Computed values

We ran harmonic transition-state theory on rev-vdW-DF2 on the Si₃H₈* → SiH₃SiH₂* + SiH₃* step on Si-terminated NiSi₂(111) already holding 7.8 CO* per nm² (in-plane cell area 1.15 nm²) (remark: this method missed its lab check on clean surfaces' barriers; the layer has a lower arrangement that the search missed; counts from the reactant's rearranged layer; the top may be too high, as its layer is in a higher form than the reactant's; the layer is metastable; only an estimate, as no saddle converged) and found that its log10 γ (reaction probability per gas-phase collision with the surface, no blocking by the layer, 300 °C) is -13.7.